DFT results

We ran HSE on TaNb2WC4 in R-3m, rhombohedral (R-3m atomic arrangement with 40% mixed pairs) (remark: doubtful: it includes the strain energy of another functional's geometry) and found that its ΔE relative to the R3m ordered structure (20% unlike pairs) is -2.381 meV atom⁻¹. When ScIn2Al2N5 in R3m, rhombohedral (R3m atomic arrangement with 30% mixed pairs) is calculated with GGA-PBEsol, the ΔE relative to the R3m ordered structure (20% unlike pairs) is -2.952 meV atom⁻¹.